With transition-state theory on HSE06-D3(BJ)//r²SCAN+rVV10, we obtain for the reaction O-H* + Al(iBu)3 → O-Al(iBu)2* + isobutane (Al(iBu)3 = triisobutylaluminium) on model SiOCH: methylated a-SiO2, 2.8 Si-CH3 nm⁻², 1.4 OH nm⁻² (10 Pa gas pressure, 1.45 nm² cell) (remark: not checked against measurements; one patch of a glass that a learned potential made; the slab may have a lower form) an Arrhenius activation energy of the gaseous product's desorption step, 250 °C of 0.31 eV and a lg(k_des/s⁻¹) for gaseous product desorption, T = 250 °C of 12.5.